First-principles data

1. Na3Zn2SbO6 (C2/m): HSE06 enthalpy of formation -1.63 eV/atom